Calculated properties

At the HSE06 on r2SCAN geometries level, an O atom (bonded to 1 Ga and 2 Zn; to 1 Ga and 3 Zn without the defect; 2.83 Å from the defect) at interstitial H (charge -1; as H on metal; nearest metals Ga at 1.6 Å, Zn at 1.8 Å, Zn at 2.9 Å, Ga at 3.1 Å and Zn at 3.5 Å) in InGaZnO4 in the amorphous phase (remark: such values missed their lab check; a learned potential made the glass; usually not the lowest form at this charge; includes a lasting rearrangement of the glass) shows a quadrupole coupling C_Q of ¹⁷O of 5.01 MHz.